DFT results

Crystal, Space group, Theory, Result
CoIr2, P63/mmc, DFT (LDA), calculated density 19.26 g/cc; ΔE vs. competing phases 41 meV atom⁻¹; Fermi-level density of states 0.96 per eV per atom
Nd2GaAlO6 (112), No. 14, DFT-r2SCAN, specific surface energy 1.41 J/m²